Computed values

the gas-phase dissociative electron attachment e⁻ + InClBr2 → InClBr⁻ + Br was studied in PBE0-D3(BJ)//ωB97X-D3(BJ) (remark: not checked against measurements), where its thermochemical threshold at 0 K equals -0.09 eV.